Simulation summary

| Formula | System | Theory | Remark | Ground-state q_Bader(O) [e] | QTAIM charge of O in the presence of the core hole, including the hole's charge [e] |
|---|---|---|---|---|---|
| α-cristobalite SiO2(101) surface with 4.9 single silanol groups per nm² | surface O atom (bonded to Si, and to Si of the adsorbate; 0.1 Å above the adsorbate-free surface's top heavy atom) beside the adsorbed product of the step O-SiH2(NEt2)* + H → O-SiH2* + HNEt2 (earlier: SiH2(NEt2)2 binds at O-H and loses NEt2 as HNEt2), coverage = 0.61/nm2 | r2SCAN on r2SCAN+rVV10 geometries | the product may have lower forms | -1.63 | -0.92 |